r2SCAN+rVV10 run on monoclinic ordered HfSe1.5S1.5 (Pm) finished: energy above hull = 63 meV/atom, cohesive energy = 5.09 eV/atom, density = 6.39 g/cm³, formation energy with spin-orbit coupling = -1.245 eV/atom
DFT (r2SCAN) run on olivine-type NaSmGeO4 (remark: 4f levels left out) finished: energy above hull = 0.0 meV/atom, density = 5.07 g/cm³; vs measured: NaSmGeO4 (Pna21): density 5.13 g/cm³ (single crystal, X-ray density, X-ray diffraction)
DFT (r2SCAN) run on laurionite-type strontium hydroxide iodide finished: energy above hull = 0.0 meV/atom, cohesive energy = 4.10 eV/atom, density = 4.30 g/cm³, formation energy with spin-orbit coupling = -2.033 eV/atom
DFT (r2SCAN) run on monoclinic Li4Ca2MgSi2N6 (C2/m) finished: energy above hull = 0.0 meV/atom, cohesive energy = 4.49 eV/atom, density = 2.82 g/cm³
r2SCAN+rVV10 run on BaHgGeSe4 (Ama2) finished: energy above hull = 0.0 meV/atom, cohesive energy = 3.50 eV/atom, density = 5.77 g/cm³, formation energy with spin-orbit coupling = -0.956 eV/atom; vs measured: density 5.812 g/cm³ (orthorhombic, 153 K, X-ray density)
DFT (r2SCAN) run on phenacite (beryllium silicate) finished: energy above hull = 0.0 meV/atom, cohesive energy = 6.39 eV/atom, density = 2.97 g/cm³; vs measured: density 2.96 g/cm³
r2SCAN+U run on orthorhombic ZnFeF4 (Cmmm) finished: energy above hull = 7 meV/atom, density = 4.60 g/cm³
DFT (r2SCAN) run on Ca2Al2SiO7 (P21) finished: energy above hull = 0.0 meV/atom, cohesive energy = 6.31 eV/atom, density = 3.06 g/cm³; vs measured: Ca2Al2SiO7 (gehlenite, P-421m): density 3.038 g/cm³ (298 K, specific gravity)